We ran PBEsol on HSE06 geometries on a Ge dangling bond (backed by three Ge) (charge 0; spin moment 1 μB; 1.5 Å into the Ge from the interface; nearest its centre are Ge at 0.0 Å, Ge at 2.4 Å and Ge at 2.4 Å) in a stack of GeO2/Ge(001) interface (remark: atoms' shifts narrowly missed their lab check; one small model of the interface) and found that its initial-state Ge 2p BE with the defect minus that without it, for one atom 0.0 Å from the defect center is 0.06 eV, its defect-induced Ge 2p XPS binding energy shift in the initial-state approximation, averaged over 3 atoms located 2.4 Å from the center of the defect is -0.01 eV, its initial-state O 1s BE with the defect minus that without it, for one atom 3.3 Å from the defect center is 0.11 eV, its initial-state O 1s BE with the defect minus that without it, for one atom 3.4 Å from the defect center is -0.01 eV, its defect-induced O 1s XPS binding energy shift in the initial-state approximation, averaged over 2 atoms located 3.5 Å from the center of the defect is -0.01 eV and its initial-state Ge 2p BE with the defect minus that without it, for one atom 3.8 Å from the defect center is -0.01 eV.
When a Si vacancy (charge -2; 0.7 Å into the Si0.5Ge0.5 from the interface; nearest its centre are Si at 1.7 Å, Ge at 2.0 Å and Si at 2.0 Å) in a stack of fully strained Si0.5Ge0.5 on Si(001) is calculated with PBEsol on HSE06 geometries (remark: atoms' shifts narrowly missed their lab check; one small model of the interface), the initial-state Ge 2p BE with the defect minus that without it, for one atom 4.4 Å from the defect center is -0.39 eV.
We ran PBEsol on HSE06 geometries on a Ge dangling bond (backed by two Si and one Ge) (charge 0; spin moment 1 μB; 1.4 Å into the Si0.25Ge0.75 from the interface; nearest its centre are Ge at 0.0 Å, Si at 2.4 Å and Si at 2.4 Å) in a stack of SiO2 on relaxed Si0.25Ge0.75(001) (remark: atoms' shifts narrowly missed their lab check; one small model of the interface; the alloy is an ordered stand-in) and found that its defect-induced Ge 2p XPS binding energy shift in the initial-state approximation, averaged over 2 atoms located 4.1 Å from the center of the defect is 0.01 eV.